| crystal | symmetry | theory | result |
|---|---|---|---|
| La<sub>4</sub>PtIn | F-43m, #216 | r2SCAN meta-GGA | volume magnetization μ<sub>0M</sub> 0.060 T; Fermi-level spin polarization 23 % |
| MnCoNi<sub>2</sub> | P4/mmm, #123 | r2SCAN meta-GGA | volume magnetization μ<sub>0M</sub> 1.76 T; Fermi-level spin polarization -39 % |
| CdIrTeO<sub>6</sub> | P-31c, #163 | r2SCAN meta-GGA | volume magnetization μ<sub>0M</sub> 0.10 T |
| Ti<sub>5</sub>In | P-62m, #189 | r2SCAN meta-GGA | volume magnetization μ<sub>0M</sub> 0.006 T; Fermi-level spin polarization 9 % |